Calculated properties

1. VRuCoSi3 (space group R3m), neutral Ru vacancy, 24-atom cell, from the pure elements: MS1 (remark: doubtful: it includes the strain energy of another functional's geometry) formation enthalpy 0.92 eV
2. Rb3LuP2O8 (space group P-3m1), neutral P vacancy, 42-atom cell, from the pure elements: r²SCAN formation enthalpy 12.67 eV
3. orthorhombic La2RhNi8Al intermetallic (space group #65), neutral V_La, 36-atom cell, from the pure elements: HSE06 (remark: doubtful: it includes the strain energy of another functional's geometry) formation enthalpy 5.09 eV
4. monoclinic Y4AuGaO (yttrium gold gallium oxide) (space group #11), neutral V_Au, 28-atom cell, from the pure elements: SCAN+rVV10 (remark: doubtful: it includes the strain energy of another functional's geometry) formation enthalpy 3.68 eV
5. Ta5CN4 (space group P-6m2), neutral Ta vacancy (site 1 of 3), 40-atom cell, from the pure elements: TPSS (remark: doubtful: it includes the strain energy of another functional's geometry) formation enthalpy 4.15 eV
6. cubic Pd3Bi2S2 (palladium bismuth sulfide) (space group #199), neutral Bi_i, 28-atom cell, from the pure elements: r²SCAN formation enthalpy 2.94 eV
7. Ta2Te2Se, neutral V_Se in a sheet, 30-atom cell, from the pure elements: r2SCAN+SOC (remark: doubtful: it includes the strain energy of another functional's geometry) formation enthalpy 3.23 eV
8. RuRhZnSn (space group F-43m), neutral Sn-on-Rh antisite, 32-atom cell, from the pure elements: HSE06 (remark: doubtful: it includes the strain energy of another functional's geometry) formation enthalpy 3.39 eV
9. rhombohedral InCr3VTe8 (indium chromium vanadium telluride) (space group #160), neutral Cr_Te (next to 3 Cr and 1 In), 26-atom cell, from the pure elements: r²SCAN formation enthalpy 2.74 eV
10. Zr2PdNiCu2Ga2 (space group P-4m2), neutral Ni vacancy, 32-atom cell, from the pure elements: HSE06 (remark: doubtful: it includes the strain energy of another functional's geometry) formation enthalpy 1.33 eV
11. Mg4RhCu3 (space group P4/mmm), neutral Mg-on-Cu antisite (site 3 of 3), 32-atom cell, from the pure elements: PET-MAD-S 1.6 (machine-learned potential) formation enthalpy 0.76 eV
12. Mg15Mn (space group P-6m2), neutral Mg vacancy (site 5 of 5), 48-atom cell, Mg-rich: rMS-RPBEl (remark: doubtful: it includes the strain energy of another functional's geometry) formation enthalpy 0.89 eV